{"compound": "uncovered (111) face of rhodium", "system": "surface Rh atom (bonded to 9 Rh, and to C of the adsorbate; 0.2 Å above the adsorbate-free surface's top heavy atom; one of 2 alike) beside intact adsorbed aniline, coverage 1.01 × 10¹⁴ cm⁻²", "method": "r²SCAN ΔSCF on r²SCAN+rVV10 geometries", "remark": "its lab check passed, but had no case like this", "Rh 3d5/2 binding energy (referenced to the Fermi level, calibrated to one measured line) [eV]": 306.85, "Rh 3d5/2 binding energy shift relative to the substrate peak [eV]": -0.37, "Rh 3d5/2 CLS in the initial-state approximation, relative to the substrate peak [eV]": -0.54, "final-state (screening) contribution to the Rh 3d5/2 binding energy shift from the substrate line [eV]": 0.17}